Simulation summary

Task: estimate the r2SCAN+rVV10 result for Y13Cd2 (P-1).
Answer: shear modulus G 22 GPa and Young's modulus E 57 GPa

Task: estimate the DFT-r2SCAN result for the (0001) surface of VFe3Si2 (P-3m1).
Answer: surface energy γ 1.82 J/m^2

Q: What does r2SCAN+rVV10 give for the neutral Vac_Se defect in RbGd2CuSe4 (Cmcm) (Se-rich)?
A: The energy of formation is 3.74 eV.

Q: What does DFT-r2SCAN give for Y31WAg32 (Im-3m)?
A: The shear modulus G is 27 GPa and the Young's modulus E is 71 GPa.

Task: estimate the r2SCAN+rVV10 result for InSbSi2Te6 (R3).
Answer: magnetization M 0.00 Bohr magnetons per atom

Q: What does DFT-r2SCAN give for Ni7Zn (Fm-3m)?
A: The bulk modulus K is 204 GPa.

Task: estimate the DFT-r2SCAN result for Hf3Al3C5 (P63/mmc).
Answer: density ρ 8.60 g/cm³, signed distance to the hull of all other phases (positive above) -4 meV atom⁻¹, crystal binding energy relative to isolated atoms 6.89 eV/atom and density of states at the Fermi level 0.07 per eV per atom

Task: estimate the r2SCAN+rVV10 result for Sr5Ge2Bi (I4/mcm).
Answer: calculated energy gap 0.00 eV